First-principles data

Crystal	Space group	Case	Method	γ_surf [J/m2]
AmCl3	P63/m	(0001)-oriented surface, 8.2 Å thick	PBEsol	0.3